First-principles data

Sc6GeS5 [C2/m], B incorporated on the S sublattice (B_S) (site 3 of 3), 1 in 20 by GGA-PBEsol (remark: doubtful) => energy of substitution 2.78 eV
Hf3Pd4Bi2Sb2 [Fmm2], vanadium incorporated on the Hf sublattice (site 2 of 2), 1 in 9 by r2SCAN+D3(BJ)-ATM (remark: doubtful: it includes the strain energy of another functional's geometry) => energy of substitution 2.03 eV
NaFeH3 [P63/mmc], Cr incorporated on the Fe sublattice (Cr_Fe), 1 in 6 by GGA-PBEsol => energy of substitution 0.16 eV
LuCu2O4 [I41/a], Hg incorporated on the Cu sublattice (Hg_Cu), 1 in 8 by GGA-PBEsol => energy of substitution 1.53 eV
In3Al3NP5 [P3m1], Ga incorporated on the Al sublattice (Ga_Al) (site 1 of 3), 1 in 9 by HSE (remark: doubtful: it includes the strain energy of another functional's geometry) => energy of substitution 0.46 eV
alpha-AgGaO2 [R-3m], vanadium incorporated on the Ag sublattice, 1 in 7 by r²SCAN => energy of substitution -0.05 eV
Ag2ZnSnS4 [I-42m], Pt incorporated on the Ag sublattice (Pt_Ag), 1 in 8 by r²SCAN => energy of substitution 1.47 eV
m-ZrO2, Si incorporated on the O sublattice (Si_O) (3-fold site), 1 in 16 by r²SCAN => energy of substitution 9.70 eV
Ti3Nb2C2N3 [I4/mmm], P substituting for N (next to 2 Nb and 4 Ti), 1 in 15 by r²SCAN => energy of substitution 2.99 eV
AuSnSb [F-43m], Ge incorporated on the Sb sublattice (Ge_Sb), 1 in 8 by r²SCAN => energy of substitution 0.30 eV
Al [I4/mmm], substitutional Pb (Pb_Al), 1 in 36 by r²SCAN => energy of substitution 1.84 eV
TiSn3S7Te [P3m1], Cl incorporated on the S sublattice (Cl_S) (site 2 of 7), 1 in 21 by GGA-PBEsol (remark: doubtful: it includes the strain energy of another functional's geometry) => energy of substitution -0.40 eV
AgCuIn2Se4 [I-42m], S incorporated on the Se sublattice (S_Se), 1 in 16 by r²SCAN => energy of substitution -0.13 eV
palmierite-type Sr3V2O8, Ta incorporated on the vanadium sublattice (Ta_V), 1 in 4 by HSE (remark: doubtful: it includes the strain energy of another functional's geometry) => energy of substitution -0.26 eV
LaPdPb [P31m], Mg substituting for Pb, 1 in 9 by r²SCAN => energy of substitution 0.49 eV
Ru3CoNi2Al6 [Amm2], Pd incorporated on the Ru sublattice (Pd_Ru) (next to 8 Al, 2 Co, 1 Ni and 3 Ru), 1 in 6 by GGA-PBEsol => energy of substitution -0.55 eV
RhPd3As8 [R-3], Au incorporated on the Pd sublattice (Au_Pd), 1 in 6 by r2SCAN+D3(BJ)-ATM+SOC (remark: doubtful: it includes the strain energy of another functional's geometry) => energy of substitution 0.59 eV
Fe11Co2Pt2Ni [Pmm2], Ga incorporated on the Fe sublattice (Ga_Fe) (site 5 of 7), 1 in 22 by GGA-PBEsol => energy of substitution -0.86 eV
BaNiRuGe2 [I-4m2], Mn incorporated on the Ru sublattice (Mn_Ru), 1 in 5 by HSE => energy of substitution 2.98 eV
Hf5Si4 [P41212], Sb incorporated on the Si sublattice (Sb_Si) (site 1 of 2), 1 in 16 by r²SCAN => energy of substitution 1.18 eV
Fe3Pt [R-3m], Ag incorporated on the Pt sublattice (Ag_Pt), 1 in 8 by r²SCAN => energy of substitution 1.82 eV
Mg5AgZn2 [Fmmm], Al incorporated on the Zn sublattice (Al_Zn), 1 in 8 by BEEF-vdW (remark: doubtful) => energy of substitution 0.49 eV
PuH3 [P63/mmc], Hf incorporated on the Pu sublattice (Hf_Pu), 1 in 6 by r²SCAN (remark: not the ground state) => energy of substitution 1.00 eV
Sr2PdSn3 [Fmmm], Li incorporated on the Pd sublattice (Li_Pd), 1 in 4 by r²SCAN => energy of substitution 0.40 eV